wurtzite GaN in P63mc, In on Ga's site next to interstitial Li | HSE06 | E$_{bind}$ for Fermi energy at the valence band edge (energy released on pairing): 0.07 eV | E$_{bind}$ for Fermi energy at mid-gap (energy released on pairing): 0.07 eV | E$_{bind}$ for Fermi energy at the conduction band edge (energy released on pairing): 0.07 eV | E$_{bind}$ for neutral defects (energy released on pairing): 0.07 eV
molybdenite (molybdenum(IV) sulfide) in P6$_{3}$/mmc, C$_{S}$–C$_{S}$ complex | r²SCAN | E$_{bind}$ for C$_{S}^{×}$ + C$_{S}^{×}$ → (C$_{S}$–C$_{S}$)$^{×}$ (energy released on pairing): 0.73 eV | E$_{bind}$ for C$_{S}$′ + C$_{S}^{×}$ → (C$_{S}$–C$_{S}$)′ (energy released on pairing): 0.88 eV | E$_{bind}$ for C$_{S}$′ + C$_{S}$′ → (C$_{S}$–C$_{S}$)′′ (energy released on pairing): 0.59 eV
monoclinic hafnium dioxide, Lu$_{Hf}$–Y$_{Hf}$ complex | HSE06 (remark: the host may rearrange around Lu_Hf–Y_Hf(+2); the host may rearrange around Y_Hf(+1)) | E$_{bind}$ for Fermi level at the host's own trapped hole's level (energy released on pairing): 1.12 eV
bixbyite indium sesquioxide in Ia$\bar{3}$, Ge$_{In}$–F$_{i}$ complex | HSE06 (remark: Ge_In–F_i can rearrange into a lower defect; F_i can rearrange into a lower defect) | E$_{bind}$ for Fermi energy at mid-gap (energy released on pairing): 0.63 eV | E$_{bind}$ for Fermi energy at the conduction band edge (energy released on pairing): 0.63 eV | E$_{bind}$ for neutral defects (energy released on pairing): 2.24 eV
diamond cubic Si in Fd-3m, Al on Si's site next to Bi on Si's site | r²SCAN | E$_{bind}$ for Al$_{Si}$′ + Bi$_{Si}^{•}$ → (Al$_{Si}$–Bi$_{Si}$)$^{×}$ (energy released on pairing): 0.64 eV
sapphire (aluminium oxide), Cl$_{O}$–O$_{i}$ complex | PBE0 | E$_{bind}$ for Cl$_{O}^{•}$ + O$_{i}^{•}$ → (Cl$_{O}$–O$_{i}$)$^{••}$ (energy released on pairing): 0.06 eV | E$_{bind}$ for Cl$_{O}^{•}$ + O$_{i}^{×}$ → (Cl$_{O}$–O$_{i}$)$^{•}$ (energy released on pairing): 0.41 eV | E$_{bind}$ for Cl$_{O}^{•}$ + O$_{i}$′′ → (Cl$_{O}$–O$_{i}$)′ (energy released on pairing): 1.27 eV
cubic scandium(III) oxide in Ia$\bar{3}$, Al$_{Sc}$–v$_{Sc}$ complex | HSE06 | E$_{bind}$ for Fermi energy at mid-gap (energy released on pairing): -0.16 eV | E$_{bind}$ for Fermi energy at the conduction band edge (energy released on pairing): -0.27 eV | E$_{bind}$ for neutral defects (energy released on pairing): 0.43 eV
ordered Hf$_{0.5}$Zr$_{0.5}$O$_{2}$ in Pc, Sr$_{Hf}$–Sr$_{Hf}$ complex, an ordered alloy | r²SCAN (remark: the host may rearrange around Sr_Hf–Sr_Hf(0)) | E$_{bind}$ for Sr$_{Hf}^{×}$ + Sr$_{Hf}^{×}$ → (Sr$_{Hf}$–Sr$_{Hf}$)$^{×}$ (energy released on pairing): 0.68 eV
InGaZnO$_{4}$ (IGZO) in P2/m, Ga$_{Zn}$–Li$_{Zn}$ complex, an ordered alloy | r²SCAN | E$_{bind}$ for Ga$_{Zn}^{•}$ + Li$_{Zn}$′ → (Ga$_{Zn}$–Li$_{Zn}$)$^{×}$ (energy released on pairing): 0.45 eV
beta-gallia in C2/m, Be$_{Ga}$–Mg$_{Ga}$ complex | HSE06 | E$_{bind}$ for Fermi energy at mid-gap (energy released on pairing): -0.37 eV | E$_{bind}$ for Fermi energy at the conduction band edge (energy released on pairing): -0.37 eV | E$_{bind}$ for neutral defects (energy released on pairing): 0.70 eV
wurtzite aluminum nitride, Ga$_{Al}$–Ti$_{Al}$ complex | HSE06 | E$_{bind}$ for Ga$_{Al}^{×}$ + Ti$_{Al}^{•}$ → (Ga$_{Al}$–Ti$_{Al}$)$^{•}$ (energy released on pairing): 0.02 eV | E$_{bind}$ for Ga$_{Al}^{×}$ + Ti$_{Al}^{×}$ → (Ga$_{Al}$–Ti$_{Al}$)$^{×}$ (energy released on pairing): 0.00 eV | E$_{bind}$ for Ga$_{Al}^{×}$ + Ti$_{Al}$′ → (Ga$_{Al}$–Ti$_{Al}$)′ (energy released on pairing): -0.03 eV
zincblende indium(III) phosphide, N$_{P}$–v$_{P}$ complex | HSE06 | E$_{bind}$ for N$_{P}^{×}$ + v$_{P}^{•••}$ → (N$_{P}$–v$_{P}$)$^{•••}$ (energy released on pairing): 0.13 eV | E$_{bind}$ for N$_{P}^{×}$ + v$_{P}^{•}$ → (N$_{P}$–v$_{P}$)$^{•}$ (energy released on pairing): 0.09 eV | E$_{bind}$ for N$_{P}^{×}$ + v$_{P}$′ → (N$_{P}$–v$_{P}$)′ (energy released on pairing): 0.20 eV
BN (boron nitride) in F$\bar{4}$3m, C$_{B}$–C$_{N}$ complex | HSE06 | E$_{bind}$ for C$_{B}^{•}$ + C$_{N}^{×}$ → (C$_{B}$–C$_{N}$)$^{•}$ (energy released on pairing): 1.16 eV | E$_{bind}$ for C$_{B}^{•}$ + C$_{N}$′ → (C$_{B}$–C$_{N}$)$^{×}$ (energy released on pairing): 2.07 eV
α-quartz silicon dioxide in P3$_{2}$21, S$_{O}$–H$_{i}$ complex | HSE06 (remark: the host may rearrange around S_O–H_i(+2)) | E$_{bind}$ for S$_{O}^{•}$ + H$_{i}^{•}$ → (S$_{O}$–H$_{i}$)$^{••}$ (energy released on pairing): -1.03 eV
anatase TiO2 in I41/amd, N on O's site next to Y on Ti's site | HSE06 | E$_{bind}$ for N$_{O}^{••}$ + Y$_{Ti}$′ → (N$_{O}$–Y$_{Ti}$)$^{•}$ (energy released on pairing): 0.67 eV | E$_{bind}$ for N$_{O}$′ + Y$_{Ti}$′ → (N$_{O}$–Y$_{Ti}$)′′ (energy released on pairing): -0.43 eV
4H-silicon carbide in P6$_{3}$mc, antisite carbon on the silicon sublattice neighboring vanadium on the silicon site | HSE06 | E$_{bind}$ for C$_{Si}^{×}$ + V$_{Si}^{•}$ → (C$_{Si}$–V$_{Si}$)$^{•}$ (energy released on pairing): 0.06 eV | E$_{bind}$ for C$_{Si}^{×}$ + V$_{Si}^{×}$ → (C$_{Si}$–V$_{Si}$)$^{×}$ (energy released on pairing): 0.21 eV | E$_{bind}$ for C$_{Si}^{×}$ + V$_{Si}$′ → (C$_{Si}$–V$_{Si}$)′ (energy released on pairing): 0.13 eV
diamond-cubic germanium, C$_{Ge}$–v$_{Ge}$ complex | r²SCAN | E$_{bind}$ for C$_{Ge}^{×}$ + v$_{Ge}^{×}$ → (C$_{Ge}$–v$_{Ge}$)$^{×}$ (energy released on pairing): 0.12 eV | E$_{bind}$ for C$_{Ge}^{×}$ + v$_{Ge}$′ → (C$_{Ge}$–v$_{Ge}$)′ (energy released on pairing): 0.14 eV | E$_{bind}$ for C$_{Ge}^{×}$ + v$_{Ge}$′′ → (C$_{Ge}$–v$_{Ge}$)′′ (energy released on pairing): 0.13 eV | E$_{bind}$ for C$_{Ge}^{×}$ + v$_{Ge}$′′′ → (C$_{Ge}$–v$_{Ge}$)′′′ (energy released on pairing): 0.12 eV
zincblende gallium(III) arsenide, Ga$_{As}$–v$_{As}$ complex | r²SCAN (remark: Ga_As–v_As can rearrange into a lower defect; v_As can rearrange into a lower defect) | E$_{bind}$ for Ga$_{As}^{•}$ + v$_{As}^{•}$ → (Ga$_{As}$–v$_{As}$)$^{••}$ (energy released on pairing): 0.49 eV | E$_{bind}$ for Ga$_{As}^{×}$ + v$_{As}^{•}$ → (Ga$_{As}$–v$_{As}$)$^{•}$ (energy released on pairing): 0.59 eV | E$_{bind}$ for Ga$_{As}$′ + v$_{As}^{•}$ → (Ga$_{As}$–v$_{As}$)$^{×}$ (energy released on pairing): 0.66 eV | E$_{bind}$ for Ga$_{As}$′′ + v$_{As}^{•}$ → (Ga$_{As}$–v$_{As}$)′ (energy released on pairing): 0.86 eV
sphalerite-type cadmium telluride, Ga$_{Cd}$–Ga$_{Cd}$ complex | r²SCAN | E$_{bind}$ for Ga$_{Cd}^{•}$ + Ga$_{Cd}^{•}$ → (Ga$_{Cd}$–Ga$_{Cd}$)$^{••}$ (energy released on pairing): -0.33 eV
rutile stannic oxide, N$_{O}$–Zn$_{Sn}$ complex | PBE0 | E$_{bind}$ for N$_{O}^{••}$ + Zn$_{Sn}^{×}$ → (N$_{O}$–Zn$_{Sn}$)$^{••}$ (energy released on pairing): 5.33 eV | E$_{bind}$ for N$_{O}^{×}$ + Zn$_{Sn}^{×}$ → (N$_{O}$–Zn$_{Sn}$)$^{×}$ (energy released on pairing): 2.24 eV | E$_{bind}$ for N$_{O}^{×}$ + Zn$_{Sn}$′′ → (N$_{O}$–Zn$_{Sn}$)′′ (energy released on pairing): 0.00 eV
monoclinic zirconium oxide, Ca$_{Zr}$–H$_{i}$ complex | r²SCAN (remark: the host may rearrange around Ca_Zr–H_i(+1); the host may rearrange around Ca_Zr(0)) | E$_{bind}$ for Ca$_{Zr}^{×}$ + H$_{i}^{•}$ → (Ca$_{Zr}$–H$_{i}$)$^{•}$ (energy released on pairing): 0.43 eV
wurtzite zinc(II) oxide in P6$_{3}$mc, Cl$_{O}$–Si$_{Zn}$ complex | HSE06 | E$_{bind}$ for Cl$_{O}^{•}$ + Si$_{Zn}^{••}$ → (Cl$_{O}$–Si$_{Zn}$)$^{•••}$ (energy released on pairing): -1.40 eV
sinoite (disilicon dinitride oxide), F$_{O}$–H$_{i}$ complex | PBE0 (remark: the host may rearrange around F_O–H_i(0)) | E$_{bind}$ for F$_{O}^{•}$ + H$_{i}$′ → (F$_{O}$–H$_{i}$)$^{×}$ (energy released on pairing): 2.87 eV